Computed values

Task: estimate the r²SCAN result for an O atom (bonded to 1 In and 2 Ga at 1.84 to 2.23 Å) in amorphous InGaZnO4 (cooled at 270 K/ps) (defect-free, quenched sample 1) (remark: such values missed their lab check; a learned potential made the glass).
Answer: quadrupole coupling C_Q of ¹⁷O 4.80 MHz and field-gradient asymmetry η 0.41